{"formula": "TiNbO4", "sg": "Pmn21", "xc": "GGA-PBE", "formation energy [eV per atom]": -2.79}